Calculated properties

## Si-I, defect pair of interstitial Fe and substitutional In (Fe_i–In_Si), charge 0, spin 3/2, about C2v symmetry, nucleus: Si with 3 Si at 2.33 to 2.34 Å, 1 Fe at 2.45 Å and 1 In at 2.62 Å, 2.45 Å from the atom with the most spin, mean of 2 alike
HSE06 hybrid DFT results
remark: the isotropic part lacks core polarization
smallest-magnitude principal value of the ²⁹Si hyperfine tensor: 0.81 MHz
middle principal silicon-29 HFC value by magnitude: -2.39 MHz
largest-magnitude principal value of the ²⁹Si hyperfine tensor: 3.94 MHz